1. (0001) surface of β-Si₃N₄ covered by 6.0 NH₂ and 6.0 NH per nm², reaction Hf-N-H* + AlMe3 → Hf-N-AlMe2* + CH4 (next cycle's ligand exchange; following N-H* + HfCl4 → N-HfCl3* + HCl and then N-HfCl3* + NH3 → N-HfCl2(NH2)* + HCl and then N-HfCl2(NH2)* + NH3 → N-HfCl(NH2)2* + HCl and then N-HfCl(NH2)2* + NH3 → N-Hf(NH2)3* + HCl; the grafted Hf is bonded to one N and two NH2 of the surface), 1.50 nm² slab cell: HSE06-D3(BJ)//r2SCAN+rVV10 (remark: r2SCAN+rVV10 missed its lab check on barriers) transition-state energy relative to the adsorbed state 1.35 eV, transition state energy with respect to the isolated reactants -0.61 eV, barrier for the back reaction of the adsorbed products 1.86 eV
2. an isolated pair of neutral Rb and I atoms, lowest electronic state found, spin-unrestricted: scalar-relativistic CCSD(T) (remark: unlike r2SCAN's) number of spin-up minus spin-down electrons with the atoms 1.4 Å apart 0.00